Computed values

| Formula | Case | Functional | Remark | Result |
|---|---|---|---|---|
| step CH3CH2OH* → CH3CH2O* + H* on hfac-precovered Ir(111) (1.9 hfac/nm²) | 1.61 nm² cell, hfac: hexafluoroacetylacetonate | harmonic transition-state theory on optB88-vdW//rev-vdW-DF2 | the same calculation in rev-vdW-DF2 missed its lab check on clean surfaces' barriers; any barrier to entering the layer is left out | base-10 logarithm of the reaction probability per incident gas molecule at 300 °C, if not blocked by the layer -1.7 |
| the reaction RuCl2(CO)3* → RuCl(CO)3* + Cl* on Ru(0001) precovered with 7.9 NH per nm² | 1.02 nm² cell | harmonic transition-state theory on RPBE//rev-vdW-DF2 | the barrier may be too high, as the path starts above the reactants' lowest state; the layer rearranges into a higher form than its reference, and a lower one may exist; may be too fast, as any rise to the separated fragments isn't counted | base-10 logarithm of the reaction probability per incident gas molecule at 300 °C, if not blocked by the layer -6.9 |
| reaction Rh(EtCp)(chd)* → Rh(cyclo[C(CHCH3)CHCHCHCH])(chd)* + H* on Rh(100) | chd: 1,3-cyclohexadiene | harmonic transition-state theory on RPBE//rev-vdW-DF2 | - | log10 γ at 300 °C, γ = reaction probability per gas-surface collision -8.8 |
| reaction TiCpCl3* → TiCl3* + (Cp)* on Si-terminated C54-TiSi2(111) precovered with 8.8 Si per nm² | A = 1.36 nm² | harmonic transition-state theory on RPBE//rev-vdW-DF2 | may be too fast, as any rise to the separated fragments isn't counted | log10 γ at 300 °C, γ = reaction probability per gas-surface collision -26.1 |
| the reaction MoF6* → MoF5* + F* on Si-terminated tetragonal MoSi2(112) precovered with 3.2 N(CH3)2 per nm² | 1.24 nm² cell | harmonic transition-state theory on r²SCAN+rVV10//rev-vdW-DF2 | the same calculation in rev-vdW-DF2 missed its lab check on clean surfaces' barriers; any barrier to entering the layer is left out; the saddle is mainly another motion than the bond's breaking; may be too fast, as any rise to the separated fragments isn't counted | base-10 logarithm of the reaction probability per incident gas molecule at 300 °C, if not blocked by the layer 0.0 |
| CH3CH(CH3)OH* dissociation to CH3CH(CH2)OH* + H* on PF3/Mo(110) with 3.6 PF3 species/nm² | A = 1.12 nm² | harmonic transition-state theory on r²SCAN+rVV10//rev-vdW-DF2 | the same calculation in rev-vdW-DF2 missed its lab check on clean surfaces' barriers; any barrier to entering the layer is left out; may be too fast, as any rise to the separated fragments isn't counted | base-10 logarithm of the reaction probability per incident gas molecule at 300 °C, if not blocked by the layer 0.0 |
| the reaction Al(CH3)2Cl* → Al(CH3)2* + Cl* on Al-terminated θ-CuAl2(001) precovered with 2.2 hfac per nm² | 1.83 nm² cell, hfac: hexafluoroacetylacetonate | harmonic transition-state theory on rev-vdW-DF2 | this method missed its lab check on clean surfaces' barriers; the layer has a lower arrangement that the search missed; the surface itself rearranges; counts from the reactant's rearranged layer; the top may be too high, as its layer is in a higher form than the reactant's; the search may have missed a lower arrangement of the layer; any barrier to entering the layer is left out; may be too fast, as any rise to the separated fragments isn't counted | base-10 logarithm of the reaction probability per incident gas molecule at 300 °C, if not blocked by the layer -3.3 |
| surface reaction Ti(CH3)Cl3(a) → TiCl3(a) + CH3(a) on Al-terminated Al3Ti(110) with H preadsorbed at 17.1 atoms nm⁻² | A = 1.4 nm² | harmonic transition-state theory on RPBE//rev-vdW-DF2 | the saddle has no imaginary mode on a rigid slab; the layer rearranges into a higher form than its reference, and a lower one may exist; the search may have missed a lower arrangement of the layer; any barrier to entering the layer is left out; may be too fast, as any rise to the separated fragments isn't counted | base-10 logarithm of the reaction probability per incident gas molecule at 300 °C, if not blocked by the layer -9.1 |
| reaction AlH3(N(CH3)3)* → AlH2(N(CH3)3)* + H* on Al-terminated Al3Ta(110) precovered with 7.2 Br per nm² | A = 1.4 nm² | harmonic transition-state theory on optB88-vdW//rev-vdW-DF2 | the same calculation in rev-vdW-DF2 missed its lab check on clean surfaces' barriers; the layer has a lower arrangement that the search missed; the surface itself rearranges; may include a further rebuilding of the surface; may be too fast, as any rise to the separated fragments isn't counted | base-10 logarithm of the reaction probability per incident gas molecule at 300 °C, if not blocked by the layer -4.0 |
| reaction MoO2Cl2* → MoO2Cl* + Cl* on Si-terminated Mo3Si(110) precovered with 7.4 CH3 per nm² | A = 1.35 nm² | harmonic transition-state theory on optB88-vdW//rev-vdW-DF2 | the same calculation in rev-vdW-DF2 missed its lab check on clean surfaces' barriers; the layer has a lower arrangement that the search missed; the saddle has no imaginary mode on a rigid slab; the surface itself rearranges; the layer rearranges into a higher form than its reference, and a lower one may exist; may be too fast, as any rise to the separated fragments isn't counted | base-10 logarithm of the reaction probability per incident gas molecule at 300 °C, if not blocked by the layer -1.7 |
| the reaction Ni(iPr-amd)2* → Ni(CH3CH(CH3)NC(CH2)NCH(CH3)CH3)(iPr-amd)* + H* on Ni/Si-terminated NiSi(111) precovered with 3.9 Cl per nm² | 1.54 nm² cell, iPr-amd: N,N'-diisopropylacetamidinate | harmonic transition-state theory on rev-vdW-DF2 | this method missed its lab check on clean surfaces' barriers; the saddle has no imaginary mode on a rigid slab; the surface itself rearranges; the layer rearranges into a higher form than its reference, and a lower one may exist; the search may have missed a lower arrangement of the layer; may be too fast, as any rise to the separated fragments isn't counted | base-10 logarithm of the reaction probability per incident gas molecule at 300 °C, if not blocked by the layer -4.0 |
| reaction Si2H6* → 2 SiH3* on Si-terminated tetragonal WSi2(112) precovered with 14.5 Si per nm² | A = 1.24 nm² | harmonic transition-state theory on RPBE//rev-vdW-DF2 | the layer rearranges into a lower form than its reference; the search may have missed a lower arrangement of the layer | log10 γ at 300 °C, γ = reaction probability per gas-surface collision -15.4 |
| reaction Si3H8* → SiH3SiH2* + SiH3* on Ru/Si-terminated CsCl-type RuSi(110) precovered with 2.1 tmm per nm² | 0.97 nm² cell, tmm: trimethylenemethane | harmonic transition-state theory on r²SCAN+rVV10//rev-vdW-DF2 | the same calculation in rev-vdW-DF2 missed its lab check on clean surfaces' barriers; the barrier may be far too high, as the path may not begin at the reactant's lowest pose; the layer rearranges into a higher form than its reference, and a lower one may exist | base-10 logarithm of the reaction probability per incident gas molecule at 300 °C, if not blocked by the layer 0.0 |
| reaction Ni(CH2CHCH2)(Cp)* → Ni(CH2CHCH)(Cp)* + H* on Si-terminated NiSi2(111) precovered with 5.2 I per nm² | A = 1.15 nm² | harmonic transition-state theory on optB88-vdW//rev-vdW-DF2 | the same calculation in rev-vdW-DF2 missed its lab check on clean surfaces' barriers; the barrier may be too high, as the path starts above the reactants' lowest state; the barrier may be too low, as DFT didn't follow the whole path; any barrier to entering the layer is left out; may be too fast, as any rise to the separated fragments isn't counted | base-10 logarithm of the reaction probability per incident gas molecule at 300 °C, if not blocked by the layer -3.0 |
| the reaction NiCp(NO)* → Ni(cyclo[CCHCHCHCH])(NO)* + H* on Al/Ni-terminated NiAl(110) precovered with 4.3 C2H5 per nm² | 0.94 nm² cell | harmonic transition-state theory on r²SCAN+rVV10//rev-vdW-DF2 | the same calculation in rev-vdW-DF2 missed its lab check on clean surfaces' barriers; the barrier may be too high, as the path starts above the reactants' lowest state; the layer rearranges into a higher form than its reference, and a lower one may exist; may be too fast, as any rise to the separated fragments isn't counted | base-10 logarithm of the reaction probability per incident gas molecule at 300 °C, if not blocked by the layer 0.0 |
| reaction CH4* → CH3* + H* on Al-terminated γ-TiAl(110) precovered with 10.2 CH3 per nm² | A = 1.37 nm² | harmonic transition-state theory on RPBE//rev-vdW-DF2 | the layer has a lower arrangement that the search missed; the surface itself rearranges; counts from the reactant's rearranged layer; may include a further rebuilding of the surface | base-10 logarithm of the reaction probability per incident gas molecule at 300 °C, if not blocked by the layer -28.9 |